First-principles data

With HSE06, we obtain for LiSnN [P6$_3$mc] a theoretical E$_g$ (direct) of 2.34 eV.

In experiments on Ag3SI (α, Im-3m), the optical gap is 1.47 eV (298 K, quenched, photoacoustic spectroscopy). Calculations on Ag$_3$SI [R3] with HSE06 yield a theoretical E$_g$ (direct) of 2.00 eV.